Computed values

Q: What does optB88-vdW//r2SCAN+rVV10 give for bis(hexafluoroacetylacetonato)copper adsorbed on a full inhibitor layer of (dimethylamino)trimethylsilane (bound by SiMe3(NMe2) → SiC5H14N* + ½ H2; 1.9 per nm²) on clean (0001) facet of Ru (simulation cell cross-section 1.57 nm²) (remark: not checked against measurements; the adsorbed precursor is ionized, so this holds only at about one per cell)?
A: The E_ads of the molecule (negative = bound) is -1.63 eV.

Q: What does r2SCAN+rVV10 give for H2 adsorbed on hydroxylated monoclinic ZrO2(-111), with 4.5 bridging OH per nm², carrying the product of O-H* + MoOF4 → O-MoOF3* + HF (1.33 nm² cell) (remark: not checked against measurements; includes a rearrangement of the surface)?
A: The E_ads of the molecule (negative = bound) is -0.13 eV.

Q: What does optB88-vdW//r2SCAN+rVV10 give for H2 adsorbed on amorphous HfO2 with 6.7 OH per nm², carrying the product of O-H* + WF6 → O-WF5* + HF (1.19 nm² cell) (remark: not checked against measurements; one patch of a glass that a learned potential made; the precursor's own reaction is doubtful)?
A: The E_ads of the molecule (negative = bound) is -0.14 eV.

Q: What does rev-vdW-DF2//r2SCAN+rVV10 give for tetrakis(ethylmethylamido)hafnium adsorbed on dimerized Si(100)-(2×1) slab bearing one OH per dimer along one side of the row and one H per dimer along the other (simulation cell cross-section 1.18 nm²) (remark: not checked against measurements; crowded by its periodic images)?
A: The E_ads of the molecule (negative = bound) is -1.14 eV.

Task: estimate the ωB97M-V//r2SCAN+rVV10 result for bis(ethylcyclopentadienyl)ruthenium adsorbed on a full inhibitor layer of (dimethylamino)dimethyl(octyl)silane (bound by SiMe2(nOct)(NMe2) + H* → SiC10H23* + C2H7N; 2.8 per nm²), less one molecule per cell, on non-crystalline SiO₂ with 4.1 surface OH groups per square nanometer (simulation cell cross-section 1.45 nm²) (remark: not checked against measurements; a better pose may have been missed; one patch of a glass that a learned potential made; the reference layer relaxed to a lower form; the slab has a lower form).
Answer: E_ads of the molecule (negative = bound) -0.98 eV

Task: estimate the rev-vdW-DF2//r2SCAN+rVV10 result for Mo(CO)6 adsorbed on a full inhibitor layer of butanethiol (bound by BuSH → C4H9S* + ½ H2; 5.6 per nm²), less one molecule per cell, on clean TiN(100) surface (simulation cell cross-section 1.78 nm²) (remark: not checked against measurements; the reference layer relaxed to a lower form).
Answer: E_ads of the molecule (negative = bound) -0.31 eV

Task: estimate the rev-vdW-DF2//r2SCAN+rVV10 result for Si(NCO)4 adsorbed on a full inhibitor layer of butanethiol (bound by BuSH → C4H9S* + ½ H2; 5.9 per nm²) on clean (110) facet of Mo (simulation cell cross-section 1.54 nm²) (remark: not checked against measurements; its electronic state is in doubt).
Answer: E_ads of the molecule (negative = bound) -0.40 eV

Q: What does rev-vdW-DF2//r2SCAN+rVV10 give for tricarbonyl(trimethylenemethane)ruthenium adsorbed on a full inhibitor layer of butylphosphonic acid (bound by BuPO3H2 + OH* → PC4H10O3* + H2O; 3.4 per nm²) on amorphous MoO3 with 4.1 OH per nm² (a model of molybdenum's native oxide) (1.46 nm² cell) (remark: not checked against measurements; one patch of a glass that a learned potential made)?
A: The E_ads of the molecule (negative = bound) is -0.49 eV.

Q: What does optB88-vdW//r2SCAN+rVV10 give for MoCl5 adsorbed on a full inhibitor layer of butanal (bound by butanal → C4H7O* + ½ H2; 5.4 per nm²), less one molecule per cell, on clean (111) facet of Pt (simulation cell cross-section 1.67 nm²) (remark: not checked against measurements; it binds more strongly between the inhibitors; the adsorbed precursor is ionized, so this holds only at about one per cell; the reference layer relaxed to a lower form)?
A: The E_ads of the molecule (negative = bound) is -0.97 eV.

Task: estimate the optB88-vdW//r2SCAN+rVV10 result for TiI4 adsorbed on bare Cu(111) (0.88 nm² cell) (remark: not checked against measurements).
Answer: E_ads of the molecule (negative = bound) -2.21 eV

Q: What does optB88-vdW//r2SCAN+rVV10 give for bis(ethylcyclopentadienyl)ruthenium adsorbed on bare Ir(111) (1.02 nm² cell) (remark: not checked against measurements; crowded by its periodic images; the adsorbed molecule has a nearly broken bond)?
A: The E_ads of the molecule (negative = bound) is -2.47 eV.

Task: estimate the rev-vdW-DF2//r2SCAN+rVV10 result for tetrakis(dimethylamido)hafnium adsorbed on a full inhibitor layer of octylphosphonic acid (bound by OctPO3H2 + NH2* → PC8H18O3* + NH3; 4.3 per nm²), less one molecule per cell, on amorphous Si₃N₄ with 4.3 NH₂ and 4.3 NH per 100 Å² of surface (simulation cell cross-section 1.16 nm²) (remark: not checked against measurements; one patch of a glass that a learned potential made; the reference layer relaxed to a lower form; the slab has a lower form).
Answer: E_ads of the molecule (negative = bound) -0.60 eV

Task: estimate the rev-vdW-DF2//r2SCAN+rVV10 result for HfCl4 adsorbed on a full inhibitor layer of (tert-butyl)(dimethylamino)dimethylsilane (bound by SiMe2(tBu)(NMe2) → SiC8H20N* + ½ H2; 2.0 per nm²), less one molecule per cell, on bare W(110) (1.48 nm² cell) (remark: not checked against measurements).
Answer: E_ads of the molecule (negative = bound) -3.01 eV

Q: What does HSE06-D3(BJ)//r2SCAN+rVV10 give for bis(ethylbenzene)molybdenum adsorbed on amorphous Al2O3 with 7.2 F per nm² (2.22 nm² cell) (remark: not checked against measurements; a structure isn't fully relaxed; one patch of a glass that a learned potential made; the slab has a lower form)?
A: The E_ads of the molecule (negative = bound) is -1.40 eV.

Task: estimate the optB88-vdW//r2SCAN+rVV10 result for dicarbonyl(cyclopentadienyl)cobalt adsorbed on a full inhibitor layer of aniline (bound by aniline → C6H6N* + ½ H2; 2.0 per nm²) on clean (0001) facet of Co (simulation cell cross-section 1.47 nm²) (remark: not checked against measurements; the inhibitors move aside, over an unknown barrier).
Answer: E_ads of the molecule (negative = bound) -0.94 eV

Task: estimate the optB88-vdW//r2SCAN+rVV10 result for bis(ethylbenzene)molybdenum adsorbed on amorphous WO3 with 4.1 OH per nm² (a model of tungsten's native oxide) (1.46 nm² cell) (remark: not checked against measurements; an electron probably moves on adsorption; one patch of a glass that a learned potential made; the adsorbed molecule is an ion).
Answer: E_ads of the molecule (negative = bound) -1.92 eV

Task: estimate the r2SCAN+rVV10 result for tricarbonyl(trimethylenemethane)ruthenium adsorbed on a full inhibitor layer of 3-hexyne (bound by hexyne → C6H10*; 0.6 per nm²) on disordered RuO₂ layer on Ru(0001), with 3.8 OH per nm² (a model of ruthenium's native oxide) (simulation cell cross-section 1.57 nm²) (remark: not checked against measurements; one patch of a glass that a learned potential made).
Answer: E_ads of the molecule (negative = bound) -1.01 eV

Q: What does optB88-vdW//r2SCAN+rVV10 give for H2 adsorbed on OH-terminated amorphous Ta₂O₅ (4.7 OH per nm²) carrying O-Ru(C₅H₅)(CO)₂* formed via O-H* + RuCpEt(CO)2 → O-Ru(C₅H₅)(CO)₂* + C₂H₆ (simulation cell cross-section 1.27 nm²) (remark: not checked against measurements; one patch of a glass that a learned potential made; the slab has a lower form)?
A: The E_ads of the molecule (negative = bound) is -0.10 eV.

Task: estimate the rev-vdW-DF2//r2SCAN+rVV10 result for MoCl5 adsorbed on a full inhibitor layer of pyridine (bound by pyridine → C5H4N* + ½ H2; 5.2 per nm²), less one molecule per cell, on clean distorted cubic-phase TaN(100) (simulation cell cross-section 1.54 nm²) (remark: not checked against measurements; its electronic state is in doubt; the adsorbed precursor is ionized, so this holds only at about one per cell; the ideal slab's distortion is peculiar to this cell).
Answer: E_ads of the molecule (negative = bound) -1.95 eV

Q: What does HSE06-D3(BJ)//r2SCAN+rVV10 give for MoCl5 adsorbed on a full inhibitor layer of (dimethylamino)trimethylsilane (bound by SiMe3(NMe2) + H* → SiC3H9* + C2H7N; 3.3 per nm²) on Si₀.₅Ge₀.₅(100) whose mixed Si-Ge dimers bear OH on Si and H on Ge, on alternating sides of the row (simulation cell cross-section 1.22 nm²) (remark: not checked against measurements; its electronic state is in doubt; one random arrangement of the alloy)?
A: The E_ads of the molecule (negative = bound) is -0.69 eV.

Q: What does r2SCAN+rVV10 give for tetrakis(dimethylamido)hafnium adsorbed on a full inhibitor layer of (dimethylamino)trimethylsilane (bound by SiMe3(NMe2) + H* → SiC3H9* + C2H7N; 2.5 per nm²) on amorphous Si₂N₂O functionalized with NH₂ at 1.7/nm², OH at 3.4/nm² and NH at 3.4/nm² (simulation cell cross-section 1.18 nm²) (remark: not checked against measurements; one patch of a glass that a learned potential made; the slab has a lower form)?
A: The E_ads of the molecule (negative = bound) is -0.69 eV.

Q: What does rev-vdW-DF2//r2SCAN+rVV10 give for bis(ethylcyclopentadienyl)ruthenium adsorbed on a full inhibitor layer of aniline (bound by aniline → C6H6N* + ½ H2; 2.4 per nm²), less one molecule per cell, on clean (110) facet of Ta (simulation cell cross-section 1.23 nm²) (remark: not checked against measurements)?
A: The E_ads of the molecule (negative = bound) is -2.04 eV.

Q: What does rev-vdW-DF2//r2SCAN+rVV10 give for bis(ethylcyclopentadienyl)ruthenium adsorbed on a full inhibitor layer of butanethiol (bound by BuSH → C4H9S* + ½ H2; 6.5 per nm²) on clean NiAl(110) surface (simulation cell cross-section 0.92 nm²) (remark: not checked against measurements; crowded by its periodic images)?
A: The E_ads of the molecule (negative = bound) is -0.65 eV.

Task: estimate the HSE06-D3(BJ)//r2SCAN+rVV10 result for Mo(CO)6 adsorbed on hydroxylated rutile-type SnO₂(110) with 4.7 μ1-OH and 4.7 μ2-OH per nm² (simulation cell cross-section 1.29 nm²) (remark: not checked against measurements; sensitive to the slab's thickness).
Answer: E_ads of the molecule (negative = bound) -0.52 eV